DFT results

Ti4MnN2 in Cmcm
functional: r2SCAN
elastic stiffness constant C44: 122 GPa
elastic stiffness constant C55: 144 GPa
elastic stiffness constant C66: 148 GPa